Computed values

## α-cristobalite SiO2 cut along the (101) plane and hydroxylated to 4.9 Q³ Si–OH groups per nm², etch step (*CH2)SiF(CH3)2 + H2O(g) → *CH3 + SiF(CH3)2(OH)(g) (H2O breaking the last Si-C back bond), cell area 1.63 nm²
transition-state theory on RPBE//r2SCAN+rVV10 results
remark: r2SCAN+rVV10 missed its lab check on barriers
common logarithm of the rate in s⁻¹ per empty site for crossing the barrier from the gas at 1 Torr and 25 °C: -30.2
common logarithm of the rate in s⁻¹ per empty site for crossing the barrier from the gas at 1 Torr and 250 °C: -16.2
common logarithm of the rate in s⁻¹ per empty site for crossing the barrier from the gas at 1 Torr and 600 °C: -8.6
log10 of the forward rate constant (s⁻¹) at 25 °C, starting from the adsorbed reactant: -23.4
log10 of the forward rate constant (s⁻¹) at 250 °C, starting from the adsorbed reactant: -7.8